Q: What does r2SCAN+rVV10 give for the band of the O-H stretch of weakly hydrogen-bonded OH bonded to Si (the higher in wavenumber of 2 such; 2 modes per cell) at the reacting site before the step O-SiMe3* + WF6 → O-WF5* + SiMe3F (earlier: SiMe3(NMe2) binds at O-H and loses NMe2 as HNMe2) on α-cristobalite SiO2(101) with 4.9 single silanols per nm² (1.6 nm² cell) (remark: such values missed their lab check in r2SCAN+rVV10)?
A: The lower end of the band's harmonic frequency range is 3743 1/cm and the harmonic wavenumber of the highest mode in the band is 3760 1/cm.